corundum (aluminium oxide), H–Si defect pair (H$_{\mathrm{i}}$–Si$_{\mathrm{Al}}$), charge -1, spin 1/2, about C3 symmetry, nucleus: Al with 6 O at 1.84 to 1.98 Å, 3.2 Å from the atom with the most spin, mean of 3 alike / DD-PBE0 on HSE06 geometries (remark: the sign means little, as η is near 1) / ²⁷Al C$_{Q}$ 2.01 MHz